DFT results

Formula	Symmetry	System	Functional	Remark	Result
corundum (aluminum(III) oxide)	-	Te(O) center, μ_tot(q = +3) = 1 μB, μ_tot(q = +2) = 0 μB, q = +2 in a metastable atomic configuration	HSE06	one charge is never the lowest (negative U); such energies were too low in their lab check	E_em for electron capture at q = +3 (vertical, if radiative) 3.01 eV; vertical electron photoionization energy of the defect in charge state +2 6.02 eV; vertical emission energy for radiative hole capture at charge state +2 2.09 eV; vertical optical ionization energy, hole to the valence band, initial charge state +3 5.11 eV
4H-SiC	P63mc	interstitial H next to interstitial O, net spin 1 μB at charge 0 and 0 μB at charge -1, in a metastable form at charge 0	r2SCAN	one charge is never the lowest (negative U); such energies were too low in their lab check	E_em for electron capture at q = 0 (vertical, if radiative) 1.68 eV; vertical optical ionization energy, hole to the valence band, initial charge state 0 0.93 eV
HfZrO4	Pc	N on O's site, on the O site with 2 Hf + 2 Zr neighbours at a mean 2.19 Å, net spin 1 μB at charge 0 and 0 μB at charge -1, in a metastable form at charge 0	HISS	one charge is never the lowest (negative U); the host also self-traps holes; such values missed their lab check	vertical emission energy for radiative hole capture at charge state -1 0.86 eV; vertical optical ionization energy, hole to the valence band, initial charge state 0 3.54 eV
β-Si3N4	P63/m	O on N's site next to a vacancy of N, on the N site with 3 Si neighbours at a mean 1.73 Å and the N site with 3 Si neighbours at a mean 1.74 Å, net spin 1 μB at charge +1 and 0 μB at charge 0	DD-r²SCAN	one charge is never the lowest (negative U); such values missed their lab check	E_em for electron capture at q = +1 (vertical, if radiative) 3.49 eV; vertical electron photoionization energy of the defect in charge state 0 5.71 eV; vertical emission energy for radiative hole capture at charge state 0 1.24 eV; vertical optical ionization energy, hole to the valence band, initial charge state +1 3.47 eV
h-boron nitride	-	V(B) center, overall spin moment 1 μB when the defect charge is 0, 2 μB when it is -1	HISS	may be a broken-symmetry spin state; such values missed their lab check	E_em for electron capture at q = 0 (vertical, if radiative) 3.39 eV; vertical electron photoionization energy of the defect in charge state -1 4.40 eV; vertical emission energy for radiative hole capture at charge state -1 1.86 eV; vertical optical ionization energy, hole to the valence band, initial charge state 0 2.87 eV
diamond cubic Si	Fd-3m	B on Si's site next to interstitial Fe, net spin 4 μB at charge +1 and 3 μB at charge 0	DD-r²SCAN	such values missed their lab check	E_em for electron capture at q = +1 (vertical, if radiative) 1.03 eV; vertical optical ionization energy, hole to the valence band, initial charge state +1 0.12 eV
alpha-quartz silicon(IV) oxide	-	C(Si)–V(O), μ_tot(q = +1) = 1 μB, μ_tot(q = 0) = 0 μB, q = +1 in a metastable atomic configuration	HISS	one charge is never the lowest (negative U); such values missed their lab check	E_em for electron capture at q = +1 (vertical, if radiative) 1.72 eV; vertical electron photoionization energy of the defect in charge state 0 8.74 eV; vertical emission energy for radiative hole capture at charge state 0 0.23 eV; vertical optical ionization energy, hole to the valence band, initial charge state +1 7.26 eV
hafnon (hafnium(IV) silicate)	-	Ti(Hf) center, overall spin moment 1 μB when the defect charge is +1, 0 μB when it is 0	DD-r²SCAN	such values missed their lab check	E_em for electron capture at q = +1 (vertical, if radiative) 6.07 eV; vertical optical ionization energy, hole to the valence band, initial charge state +1 2.52 eV
monoclinic zirconium(IV) oxide	-	Pd(Zr) center, μ_tot(q = +2) = 2 μB, μ_tot(q = +1) = 1 μB, q = +1 in a metastable atomic configuration	DD-r²SCAN	the same atoms are lower as another defect; such values missed their lab check	E_em for electron capture at q = +2 (vertical, if radiative) 4.19 eV
cuprite (red copper oxide)	-	N(O) center, overall spin moment 1 μB when the defect charge is 0, 0 μB when it is -1	r2SCAN	such energies were too low in their lab check	E_em for electron capture at q = 0 (vertical, if radiative) 0.46 eV; vertical electron photoionization energy of the defect in charge state -1 0.56 eV; vertical emission energy for radiative hole capture at charge state -1 0.24 eV; vertical optical ionization energy, hole to the valence band, initial charge state 0 0.33 eV
wurtzite gallium mononitride	P6₃mc, hexagonal	Be(Ga)–Ca(Ga), overall spin moment 1 μB when the defect charge is -1, 0 μB when it is -2	DD-r²SCAN	the pair isn't bound at some charges; such values missed their lab check	E_em for electron capture at q = -1 (vertical, if radiative) 1.28 eV; vertical electron photoionization energy of the defect in charge state -2 2.66 eV; vertical emission energy for radiative hole capture at charge state -2 1.03 eV; vertical optical ionization energy, hole to the valence band, initial charge state -1 2.41 eV
m-hafnium(IV) oxide	-	Si(Hf)–Si(Hf), overall spin moment 1 μB when the defect charge is +1, 0 μB when it is 0	DD-r²SCAN	such values missed their lab check	E_em for electron capture at q = +1 (vertical, if radiative) 3.34 eV
cubic gallium monoarsenide	-	Pd(Ga) center, overall spin moment 3 μB when the defect charge is 0, 2 μB when it is -1	HISS	the spin is unsure; such values missed their lab check	E_em for electron capture at q = 0 (vertical, if radiative) 0.92 eV; vertical electron photoionization energy of the defect in charge state -1 1.25 eV; vertical emission energy for radiative hole capture at charge state -1 0.47 eV; vertical optical ionization energy, hole to the valence band, initial charge state 0 0.80 eV
carbon	Fd3̄m, cubic	Zn(C) center, overall spin moment 1 μB when the defect charge is -1, 0 μB when it is -2	r2SCAN	such energies were too low in their lab check	E_em for electron capture at q = -1 (vertical, if radiative) 1.63 eV; vertical electron photoionization energy of the defect in charge state -2 1.86 eV; vertical emission energy for radiative hole capture at charge state -2 2.50 eV; vertical optical ionization energy, hole to the valence band, initial charge state -1 2.73 eV
2H-aluminium nitride	-	C(N)–V(Al), overall spin moment 1 μB when the defect charge is +3, 0 μB when it is +2	r2SCAN	it has rearranged away from the named sites; the same atoms are lower as another defect; an unsure charge correction; such energies were too low in their lab check	E_em for electron capture at q = +3 (vertical, if radiative) 3.32 eV; vertical optical ionization energy, hole to the valence band, initial charge state +3 1.59 eV
monoclinic gallium sesquioxide	-	Bi(Ga) center, on Ga bonded to 6 O at 2.00 Å on average, magnetization 0 μB per cell at charge +2 and 1 μB per cell at charge +1	HISS	the host also self-traps holes; such values missed their lab check	vertical emission energy for radiative hole capture at charge state +1 1.37 eV; vertical optical ionization energy, hole to the valence band, initial charge state +2 4.16 eV
indium gallium zinc oxide	P2/m, monoclinic	Mg(Zn)–Zn(Ga), ordered cation arrangement, net magnetization 1 μB (q = 0), 0 μB (q = -1)	DD-r²SCAN	such values missed their lab check	E_em for electron capture at q = 0 (vertical, if radiative) 1.58 eV; vertical electron photoionization energy of the defect in charge state -1 3.73 eV; vertical emission energy for radiative hole capture at charge state -1 0.35 eV; vertical optical ionization energy, hole to the valence band, initial charge state 0 2.50 eV
zincite (zinc monoxide)	-	F(O)–Hᵢ, overall spin moment 1 μB when the defect charge is +1, 0 μB when it is 0	HISS	one charge is never the lowest (negative U); the pair isn't bound at some charges; such values missed their lab check	E_em for electron capture at q = +1 (vertical, if radiative) 0.23 eV; vertical electron photoionization energy of the defect in charge state 0 3.32 eV; vertical emission energy for radiative hole capture at charge state 0 0.14 eV; vertical optical ionization energy, hole to the valence band, initial charge state +1 3.23 eV
rutile germanium(IV) oxide	P4₂/mnm, tetragonal	Ga(Ge) center, overall spin moment 1 μB when the defect charge is 0, 0 μB when it is -1	HSE06	such energies were too low in their lab check	E_em for electron capture at q = 0 (vertical, if radiative) 2.21 eV; vertical optical ionization energy, hole to the valence band, initial charge state 0 1.56 eV
rutile titanium(IV) oxide	-	W(Ti) center, overall spin moment 0 μB when the defect charge is +2, 1 μB when it is +1	DD-r²SCAN	depends on the cell's size; the host also self-traps holes; such values missed their lab check	vertical emission energy for radiative hole capture at charge state +1 2.03 eV
zinc-blende SiGe	F-43m	P on Si's site next to a vacancy of Ge, an ordered alloy, net spin 1 μB at charge 0 and 0 μB at charge -1	HSE06	the same atoms are lower as another defect; such energies were too low in their lab check	E_em for electron capture at q = 0 (vertical, if radiative) 0.31 eV; vertical electron photoionization energy of the defect in charge state -1 0.88 eV; vertical emission energy for radiative hole capture at charge state -1 0.21 eV; vertical optical ionization energy, hole to the valence band, initial charge state 0 0.78 eV
zinc-blende GaP	F-43m	vacancy of Ga, net spin 1 μB at charge -2 and 0 μB at charge -3	HISS	such values missed their lab check	E_em for electron capture at q = -2 (vertical, if radiative) 0.77 eV; vertical electron photoionization energy of the defect in charge state -3 1.44 eV; vertical emission energy for radiative hole capture at charge state -3 1.10 eV; vertical optical ionization energy, hole to the valence band, initial charge state -2 1.77 eV